Simulation summary

According to DFT-r2SCAN, Ir2RhCoLa6 [R3] has a shortest La–Co distance of 2.78 angstrom, a shortest La–Ir distance of 2.87 angstrom and a shortest La–Rh distance of 2.90 angstrom.
According to DFT-r2SCAN, WNb11 [Immm] has a shortest Nb–W distance of 2.81 angstrom and a nearest-neighbour Nb–Nb distance of 2.83 angstrom.
According to DFT-r2SCAN, neptunium trihydride (NpH3) [Cmc21] has a nearest-neighbour H–H distance of 2.14 angstrom and a shortest Np–H distance of 2.20 angstrom.
According to DFT-r2SCAN, Y6NiIr5 [Cmmm] has a shortest Y–Ir distance of 2.94 angstrom and a shortest Y–Ni distance of 2.95 angstrom.